Computed values

BEEF-vdW gives L12 TiIr3 a density of states within about 0.4 eV of the Fermi level of 0.747 states/eV per atom.

HISS predicts that a neutral H interstitial in Mg4RhCu3 [P4/mmm] (32-atom cell) has a density of states within about 0.4 eV of the Fermi level of 0.300 states/eV per atom.